Simulation summary

compound  symmetry  case  theory  remark  result
hexagonal SiC  P63mc  V_C in the Si core of the 30° basal-plane Shockley partial dislocation, 4H polytype, Burgers vector 1/3⟨1-100⟩, line along ⟨11-20⟩, glide plane (0001), core structure: glide set, with its core atoms paired along the line, one defect per 12.3 Å of line  DFT-r2SCAN  not checked against measurements  transition level above the bulk valence band (+2/+1, at the core) 0.62 eV; transition level above the bulk valence band (+1/0, at the core) 0.83 eV; transition level above the bulk valence band (0/-1, at the core) 2.26 eV; transition level above the bulk valence band (+2/+1, in the bulk) 1.23 eV; transition level above the bulk valence band (+1/0, in the bulk) 1.44 eV; transition level above the bulk valence band (0/-1, in the bulk) 2.24 eV
cubic Si  Fd-3m  lanthanum interstitial at the 90° Shockley partial, Burgers vector 1/6⟨112⟩, line along ⟨110⟩, glide plane (111), core structure: glide set, with the double-period reconstruction, one defect per 15.4 Å of line  HSE06 on r2SCAN geometries  not checked against measurements  transition level above the bulk valence band (0/-1, in the bulk) 1.00 eV
GaAs  F-43m  Mn on Ga's site at the Ga core of the 30° Shockley partial, Burgers vector 1/6⟨112⟩, line along ⟨110⟩, glide plane (111), core structure: glide set, with its core atoms paired along the line, one defect per 16.0 Å of line  HSE06 on r2SCAN geometries  not checked against measurements; includes the potential of a charged line, which depends on the cell  transition level above the bulk valence band (+1/-1, at the core) 0.65 eV
hexagonal GaN  P63mc  indium on the gallium sublattice at a threading edge dislocation with b = 1/3⟨11-20⟩, Burgers vector 1/3⟨11-20⟩, line along [0001], glide plane (1-100), core structure: 5/7 ring, one defect per 10.4 Å of line  HSE06 on r2SCAN geometries  not checked against measurements; the core itself may hold these carriers  transition level above the bulk valence band (0/-1, at the core) 2.62 eV